{"compound": "rutile CrO2", "space_group": "P4_2/mnm, #136", "system": "face: (0 0 1)", "method": "PBEsol", "remark": "with most of the surface rearranged", "contribution of {001} to the surface area of the equilibrium crystal shape (ECS) [%]": 4}
{"compound": "tetragonal NdOI", "space_group": "P4/nmm, #129", "system": "face: (0 0 1)", "method": "r2SCAN+rVV10", "contribution of {001} to the surface area of the equilibrium crystal shape (ECS) [%]": 74}
{"compound": "tetragonal Li2WSiN4", "space_group": "I-42m, #121", "system": "face: (0 0 1)", "method": "r2SCAN+rVV10", "contribution of {001} to the surface area of the equilibrium crystal shape (ECS) [%]": 25}
{"compound": "tetragonal CsPtGa4Ge2", "space_group": "P4/mmm, #123", "system": "face: (0 0 1)", "method": "r2SCAN+rVV10", "contribution of {001} to the surface area of the equilibrium crystal shape (ECS) [%]": 34}
{"compound": "tetragonal SrAg2SiS4", "space_group": "I-42m, #121", "system": "face: (0 0 1)", "method": "r2SCAN+rVV10", "contribution of {001} to the surface area of the equilibrium crystal shape (ECS) [%]": 17}
{"compound": "tetragonal Li2HgSiTe4", "space_group": "I-42m, #121", "system": "face: (0 0 1)", "method": "r2SCAN+rVV10", "remark": "with most of the surface rearranged", "contribution of {001} to the surface area of the equilibrium crystal shape (ECS) [%]": 24}
{"compound": "Na2ThBr4Cl2", "space_group": "P42/mnm", "system": "face: (0 0 1)", "method": "r2SCAN+rVV10", "contribution of {001} to the surface area of the equilibrium crystal shape (ECS) [%]": 21}
{"compound": "tetragonal LiSc2I2Br", "space_group": "I4/mmm, #139", "system": "face: (0 0 1)", "method": "r2SCAN+rVV10", "contribution of {001} to the surface area of the equilibrium crystal shape (ECS) [%]": 52}